First-principles data

Formula	Space group	System	Functional	Remark	Result
hafnium pyrovanadate (HfV2O7)	Pa-3	Nb on the Hf site (Nb_Hf)	r2SCAN with HSE06 band edges	further charges may be stable	emission width at 300 K (hole capture at charge 0) 0.67 eV
ZnGaAlTe4	I-4	(001) slab, terminated by a half layer of Ga over 2 Te	r2SCAN+rVV10	-	mean surface energy 0.63 J/m²; empty surface states below conduction bottom 0.42 eV; mean tensile surface stress averaged over directions 0.9 N/m